Within r2SCAN meta-GGA, an O atom (bonded to 2 In and 1 Ga; 3.05 Å from the defect) at interstitial H (charge +1; as a hydroxyl; nearest metals Zn at 2.3 Å, Ga at 2.4 Å, Zn at 2.8 Å, In at 3.0 Å and Ga at 3.1 Å) in amorphous InGaZnO₄ (a-InGaZnO₄) (remark: such values missed their lab check; a learned potential made the glass; the structure isn't a minimum in HSE06; includes a lasting rearrangement of the glass) is found to have a quadrupole coupling C_Q of ¹⁷O of 5.20 MHz and a field-gradient asymmetry η of 0.16.
The reaction SiH3Me → SiH2Me* + H* (opening one of the surface's Si-O bonds; SiH3Me = methylsilane) on dehydrated a-SiO₂ (1.4 free OH nm⁻², strained and exposed Si) (1.45 nm² cell, gas at 10 Pa) was studied in transition-state theory on optB88-vdW//r2SCAN+rVV10 (remark: r2SCAN+rVV10 missed its lab check on sticking probabilities; one patch of a glass that a learned potential made; the slab has a lower form), where its Arrhenius activation energy of the reaction from the adsorbed state (250 °C) equals 0.35 eV, its log10 of the rate constant of the reaction from the adsorbed state in s⁻¹ (250 °C) equals 7.4, its log10 of the reverse rate constant in s⁻¹ (250 °C) equals -2.1 and its log10 of the forward rate per site in s⁻¹, ignoring the reverse reaction (250 °C) equals 1.0.